{"compound": "Si3N4", "system": "recoiling Si atom, β-Si3N4 structure, bonded to 4 N, 182-atom cell at 0 K, kicked about 3° off [11-20], 25° from pointing at a bonded neighbour, on a line that passes 0.7 Å from the N atom 1.6 Å ahead, one trajectory after a recoil of 39.1 eV", "method": "DFT-r2SCAN", "remark": "not checked against measurements", "stored energy of the relaxed damage [eV]": 10.12}